First-principles data

diamond-cubic Ge, substitutional Li atom (LiGe) | DD-RSH-CAM (remark: an unsure finite-size correction; spin-orbit coupling matters here, and is left out; may be too deep; a charge may not be stable; this method missed its lab check) | transition level ε(-/2-) measured from the VBM 0.40 eV | transition level ε(-/2-) measured down from the CBM 0.31 eV | transition level ε(2-/3-) measured from the VBM 0.60 eV | transition level ε(2-/3-) measured down from the CBM 0.11 eV
amorphous In-Ga-Zn-O (In:Ga:Zn = 2:1:3), O atom (bonded to 2 In and 2 Zn; 3.49 Å from the defect) at interstitial H (charge -1; as a hydroxyl; nearest metals Zn at 2.4 Å, Ga at 2.4 Å, In at 2.6 Å, In at 2.8 Å and Zn at 3.0 Å) | HSE06 on r2SCAN geometries (remark: such values missed their lab check; a learned potential made the glass; metals trap two of the electrons, and in HSE06 such forms are almost never as stable as charge +1) | C_Q (e²qQ/h) of ¹⁷O 2.13 MHz
a bilayer of ZrSSe (S-Zr-Se from the bottom) on HfSe2 sliding from AbC AbC to AbC BcA stacking, sites lettered from the bottom, anions in capitals, strained to a common lattice | DFT-LDA (remark: not checked against measurements) | in-plane lattice constant 3.666 Å
Os [#194], unsupported (0001) film with a thickness of 1.08 nm, made, 5 atomic layers thick, top surface covered by an ordered hydrogen overlayer at 7.7 atoms nm⁻², T = 300 K, current ∥ [11-20] | r2SCAN meta-GGA (remark: not checked against measurements) | ballistic conductance normalised to width 19.3 G₀/nm | ballistic conductance per unit cross-sectional area 1.39 ×10¹⁵ S/m² | per-area ballistic conductance ratio (G/A)/(G/A)_bulk 1.18 | CRTA conductivity divided by the bulk value at identical τ 0.841 | G_bal/G_bal,clean along the same crystal direction 0.881
t-phase HfO2 (space group P42/nmc) with 12.5 cation% Y and 6.25 cation% W, stress-free, Hf26Y4W2O64 SQS supercell, one configuration | r2SCAN+rVV10 (remark: not checked against measurements; the tetragonal cell is distorted, and is tetragonal only on average) | calculated Eg (counting any defect levels) 3.37 eV
Si(100)-(2×1), with one Cl on each dimer atom, etch step Cl2(g) → Cl (on the site's neighbour Si) + Cl (on the site's own Si), with the surface's Si-Si parted (the first reaction of Cl2 near the Si-Si back bond of (*O)(*Si)(*SiCl)SiCl; O inserted in one of its back bonds), 1.18 nm² cell | RPBE//r2SCAN+rVV10 (remark: r2SCAN+rVV10 missed its lab check on barriers; another bond may react more easily) | activation energy Ea with respect to the adsorbed reactant state 1.05 eV | ΔE‡ measured from the separated reactants 1.18 eV | energy barrier for the reverse reaction 1.96 eV | overall reaction barrier, taken as the greatest climb from any state to one after it 1.18 eV
monoclinic ZrO2 [#14], As dopant on a Zr site (AsZr), overall spin moment 1 μB when the defect charge is -2, 0 μB when it is -3 | HISS (remark: one charge is never the lowest (negative U); the same atoms are lower as another defect; a lower electronic state was found; such barriers missed their lab check, and real ones can be far lower) | height of the crossing point above the initial-state minimum in the configuration coordinate diagram, electron capture at q = -2 0.12 eV | Marcus-theory energy barrier to electron capture, initial charge -2 0.11 eV
Cu [#225], Ru randomly substituted for Cu, 5.8 defects per 100 lattice sites | DFT (PBEsol) | typical Ru–Ru NN distance 3.20 Å | typical shortest Ru–Cu distance for each Ru atom 2.54 Å | typical Cu–Cu NN distance 2.51 Å
Nb at the hcp Ru (21-31) twin grain boundary, solute on the Ru site 0.2 Å away from the interface plane, boundary area of 0.93 nm² per solute atom | r2SCAN meta-GGA (remark: this method missed its lab check) | solute segregation energy, referenced to a substitutional site in bulk Ru (negative values favour segregation) -0.52 eV
AlOs [#221], He diffusing interstitially, p(He) = 1 bar, dilute-solution approximation, compound formation neglected | PBEsol + harmonic transition-state theory on rescaled r2SCAN geometries and vibrations (remark: not checked against measurements) | log₁₀[Φ/(atoms m⁻¹ s⁻¹)] at 100 °C -57.0 | log₁₀[Φ/(atoms m⁻¹ s⁻¹)] at 400 °C -24.2 | log₁₀[Φ/(atoms m⁻¹ s⁻¹)] at 800 °C -9.0
amorphous In-Ga-Zn oxide (In:Ga:Zn = 3:2:1), Ga atom (neighbours O at 1.81, 1.83, 1.87 and 1.99 Å; nearest metal In at 3.04 Å), defect-free, quenched sample 3 | LAK ΔSCF on r2SCAN geometries (remark: not checked against measurements; a learned potential made the glass) | Ga 2p chemical shift in binding energy, referenced to the average of all Ga sites in the defect-free film 0.32 eV
short-circuited W(110)/Pca2_1-Hf0.5Zr0.5O2(001)/W(110) heterostructure, 8 cation planes thick, ordered alloy, bcc W strained to fit the film, abrupt single-domain model, polarization counted from cubic fluorite, with Ti in place of all the outermost cations at its top interface, polarized toward the top interface | RPBE on r2SCAN+rVV10 geometries (remark: the same calculation in HSE06 missed its lab check) | Φn (P pointing toward the interface) 1.95 eV
monoclinic HfO2(001) on amorphous SiO2, O atom (bonded to 2 Si at 1.61 to 1.62 Å with an angle of 129°; 4.8 Å from the defect's centre; 6.1 Å into the amorphous SiO2 from the other interface) at interstitial H (charge -1; 5.2 Å into the amorphous SiO2 from the interface) in a stack | PBEsol ΔSCF on HSE06 geometries (remark: atoms' shifts narrowly missed their lab check; one small model of the interface; includes this model's interface dipole) | O 1s binding energy shift with respect to the average peak position within the monoclinic HfO2 without the defect 1.08 eV | O 1s binding energy shift due to initial-state effects, taking as reference the mean line inside the defect-free monoclinic HfO2 layer -0.63 eV | final-state contribution to the O 1s core-level shift relative to the average line inside defect-free monoclinic HfO2 1.71 eV
loss of H⁺ from the neutral complex [Ta(H3SiO4)2(OH)3(H2O)] to give [Ta(H3SiO4)2(OH)4]⁻ in water, ligand, in any protonation state: silicate | ωB97M-V/C-PCM//B3LYP-D4 with no outer waters and a literature proton hydration energy (remark: the same calculation in ωB97M-V/SMD missed its lab check) | pKa value at 25 °C 0.9
uncovered (111) face of aluminum, band of the scissor of CH2 bonded to C and Ru (mixed with the C-C stretch of CH2 bonded to C and Ru; 2 modes per cell) at the reacting site after the step Ru(dmbd)(CO)3 → Ru(dmbd)(CO)2* + CO* (dmbd = 2,3-dimethylbutadiene), simulation cell of 1.1 nm² | rev-vdW-DF2 (remark: such values missed their lab check in r2SCAN+rVV10; the product may have lower forms) | harmonic vibrational frequency (intensity-weighted average) 1462 cm-1
gaseous GeH2(NH3), name: amminedihydridogermanium | G0W0@ωB97X-D3(BJ)//ωB97X-D3(BJ) | ionisation energy of occupied level 1, counted from the highest, degenerate levels grouped 7.9 eV | ionisation energy of occupied level 2, counted from the highest, degenerate levels grouped 10.4 eV | ionisation energy of occupied level 3, counted from the highest, degenerate levels grouped 12.7 eV | ionisation energy of occupied level 4, counted from the highest, degenerate levels grouped 16.8 eV | ionisation energy of occupied level 5, counted from the highest, degenerate levels grouped 18.5 eV